hybrid DFT (HSE06) predicts that AlRhO3 in R3c has a net magnetic moment μ of 0.00 μ_B/atom.